DFT results

Formula, Symmetry, Case, Method, Result
triclinic Mg2CuAs2O8 (001) surface, #2, 18.6 Å thick layer, HISS, calculated band-gap energy 5.15 eV
rhombohedral CoNiCu3, #160, -, MACE-MPA-0 (machine-learned potential), lowest optical phonon frequency at Γ (imaginary shown as negative) 70.72 cm^-1
Sr2Ni2Sn2N, C2/m, "(010) surface, 10.4 Å film", DFT-r2SCAN, WF 3.70 eV
tetragonal CsKS (100) surface, #129, 7.6 Å thick layer, DFT-r2SCAN, E_surf 0.30 J/m2